Simulation summary

Calculations on gamma-Ti₃O₅ (+1.5% shear strain between [010] and [100]) with r2SCAN (remark: doubtful: the average over energy may be far from the value at the Fermi level itself, and can even change the other way) yield a N(E) within ~0.4 eV of E_F of 0.680 states/eV per atom.
Calculations on Sn₃Ge₂Si₇ (Cm) (+2.4% uniaxial strain along [001], other dimensions held) with r2SCAN yield a N(E) within ~0.4 eV of E_F of 0.090 states/eV per atom, a strain energy E_s of 5.039 meV atom⁻¹ and a stress along the uniaxial loading direction (positive for tension) of 2.878 GPa.
With PBEsol, we obtain for PuIn3 (P4/mmm) (+0.8% biaxial strain in the (001) plane) (remark: not the ground state) a N(E) within ~0.4 eV of E_F of 2.031 states/eV per atom, a maximum atom-resolved spin moment of 5.138 Bohr magnetons, a strain energy E_s of 0.936 meV atom⁻¹ and an average of the two in-plane principal stresses (tension taken as positive) of 0.822 GPa.
Calculations on K2VCl3F (Immm) (no spin) with optB88-vdW yield a N(E) within ~0.4 eV of E_F of 0.835 states/eV per atom and an energy relative to the ferromagnetically initialized configuration of 1308 meV per V atom.
With r²SCAN+D3(BJ), we obtain for Hf3ZrO2 (C2/m) a N(E) within ~0.4 eV of E_F of 0.352 states/eV per atom.
Calculations on Mo₃GaC₂ (P6₃/mmc) (on the lattice of Nb3GaC2) with HSE06 yield a N(E) within ~0.4 eV of E_F of 0.579 states/eV per atom.
Calculations on Gd₄SnPTe₂ (Imma) (C2/m order with 46% unlike pairs) with HSE06 yield a N(E) within ~0.4 eV of E_F of 0.245 states/eV per atom, a spin polarization near the Fermi level of 27.49 % and a maximum atom-resolved spin moment of 7.100 Bohr magnetons.
With r2SCAN, we obtain for Fe₃Pd₂Ni (Imma) (-0.8% biaxial strain in the (001) plane) a N(E) within ~0.4 eV of E_F of 0.633 states/eV per atom, a spin polarization near the Fermi level of -59.75 %, a maximum atom-resolved spin moment of 3.209 Bohr magnetons, a strain energy E_s of 1.097 meV atom⁻¹ and an average of the two in-plane principal stresses (tension taken as positive) of -1.750 GPa.
Calculations on TaSn₂Pt₂Se₁₀ (P3̄m1) (+1.6% uniaxial strain along [1-100], other dimensions held) with rVV10 yield a N(E) within ~0.4 eV of E_F of 0.301 states/eV per atom, a strain energy E_s of 2.213 meV atom⁻¹ and a stress along the uniaxial loading direction (positive for tension) of 1.788 GPa.
Calculations on UPd₂Si₂ (I4/mmm) (+3.6% biaxial strain in the (001) plane, other dimensions held) with MS1 yield a N(E) within ~0.4 eV of E_F of 1.229 states/eV per atom, a maximum atom-resolved spin moment of 2.242 Bohr magnetons, a strain energy E_s of 38.24 meV atom⁻¹ and an average of the two in-plane principal stresses (tension taken as positive) of 8.712 GPa. In the lab, unstrained UPd2Si2 (ThCr2Si2 type, I4/mmm) shows an ordered moment of 2 μB (for U).
Calculations on Sc₉Al₃N₂ (P3̄m1) with mBEEF yield a N(E) within ~0.4 eV of E_F of 0.778 states/eV per atom.
With TM, we obtain for Au₃Ni₄ (C2/m) (spins alternating (010) planes) a N(E) within ~0.4 eV of E_F of 1.589 states/eV per atom and a maximum atom-resolved spin moment of 0.313 Bohr magnetons.
With WC, we obtain for Bi₅SiS₅ (C2/m) a N(E) within ~0.4 eV of E_F of 0.372 states/eV per atom.
Calculations on Mn16PbGe (C2/m) with r²SCAN+rVV10 yield a N(E) within ~0.4 eV of E_F of 1.100 states/eV per atom.
With r²SCAN+rVV10, we obtain for Zr₃HfSe₂Te₆ (P2/m) (+2.4% biaxial strain in the (010) plane) a N(E) within ~0.4 eV of E_F of 0.211 states/eV per atom, a strain energy E_s of 5.963 meV atom⁻¹ and an average of the two in-plane principal stresses (tension taken as positive) of 1.326 GPa.
With r2SCAN, we obtain for HfZr2Zn3 (I4/mmm) (I4/mmm order with 67% unlike pairs) a N(E) within ~0.4 eV of E_F of 0.407 states/eV per atom and an energy relative to the ordered P4/mmm structure of 1.349 meV atom⁻¹.
Calculations on TaFe₃ (Fm3̄m) with HSE06 yield a N(E) within ~0.4 eV of E_F of 0.594 states/eV per atom, a spin polarization near the Fermi level of -13.68 % and a maximum atom-resolved spin moment of 3.153 Bohr magnetons.
Calculations on Nb₂S₅ (C2/m) with PBEsol yield a N(E) within ~0.4 eV of E_F of 0.327 states/eV per atom.
Calculations on V3S2Te4 (P3m1) (spins ferromagnetic) with v2-sregTM yield a N(E) within ~0.4 eV of E_F of 0.654 states/eV per atom, a spin polarization near the Fermi level of 1.57 % and a maximum atom-resolved spin moment of 1.142 Bohr magnetons.
With LDA, we obtain for MnRhPt₆ (I4/mmm) a N(E) within ~0.4 eV of E_F of 1.166 states/eV per atom and a maximum atom-resolved spin moment of 3.832 Bohr magnetons.
With WC, we obtain for TaFePt₂ (I4/mmm) (spins up-up-down) a N(E) within ~0.4 eV of E_F of 0.691 states/eV per atom, a spin polarization near the Fermi level of -13.28 %, a maximum atom-resolved spin moment of 2.402 Bohr magnetons and an energy relative to the FM-initialized state of 98.07 meV per Fe atom.
With MVS, we obtain for Sc₂Fe₂CSn₂ (C2/m) (spins ferromagnetic) a N(E) within ~0.4 eV of E_F of 0.415 states/eV per atom, a spin polarization near the Fermi level of -23.61 % and a maximum atom-resolved spin moment of 2.810 Bohr magnetons.
With PBEsol, we obtain for MgY₂Ag (P2₁/m) a N(E) within ~0.4 eV of E_F of 0.887 states/eV per atom and an energy relative to the ordered P4mm structure of 9.472 meV atom⁻¹.
With HISS, we obtain for Zr₂TiCo₂Si₃ (Cmc2₁) (+1% biaxial strain in the (001) plane) a N(E) within ~0.4 eV of E_F of 0.436 states/eV per atom, a strain energy E_s of 3.685 meV atom⁻¹ and an average of the two in-plane principal stresses (tension taken as positive) of 3.994 GPa.
With r2SCAN, we obtain for Co (P4132) (-3.6% biaxial strain in the (001) plane, other dimensions held) a N(E) within ~0.4 eV of E_F of 0.834 states/eV per atom, a spin polarization near the Fermi level of -70.07 % and a maximum atom-resolved spin moment of 1.793 Bohr magnetons. Experimentally, unstrained Co (phase not stated) has an ordered moment of 1.71 μB (for Co, net of 3d and 4s parts, neutron diffraction).
With r2SCAN, we obtain for Ag₃Mn₃VS₈ (R3̄m) (+1.5% biaxial strain in the (0001) plane, other dimensions held) a N(E) within ~0.4 eV of E_F of 0.326 states/eV per atom, a spin polarization near the Fermi level of 98.61 % and a maximum atom-resolved spin moment of 3.748 Bohr magnetons.
Calculations on Ca₂NiO₃Br (P4/nmm) with r²SCAN+D3(BJ) yield a N(E) within ~0.4 eV of E_F of 0.200 states/eV per atom, a spin polarization near the Fermi level of 65.98 %, a shear modulus (VRH average) of 38.17 GPa, a Young's modulus E in the Hill approximation of 93.82 GPa, an elastic stiffness coefficient c11 of 169.4 GPa and an elastic stiffness coefficient c12 of 59.33 GPa.
With PBEsol, we obtain for Ni₇GeSi₆ (P4/mmm) a N(E) within ~0.4 eV of E_F of 0.344 states/eV per atom.
With PBEsol, we obtain for ReB₂ (P6₃/mmc) a N(E) within ~0.4 eV of E_F of 0.362 states/eV per atom.
With LDA, we obtain for Ta₂WN₃ (P3) (-4.5% biaxial strain in the (0001) plane) a N(E) within ~0.4 eV of E_F of 0.395 states/eV per atom.
Calculations on Mg₃WPd₁₂ (P4/mmm) (at 3 GPa) with PBEsol yield a N(E) within ~0.4 eV of E_F of 0.714 states/eV per atom.
With HSE06, we obtain for Au2InPd7Sn2 (Cm) (on the lattice of Au2AgPd7Sn2) a N(E) within ~0.4 eV of E_F of 0.319 states/eV per atom.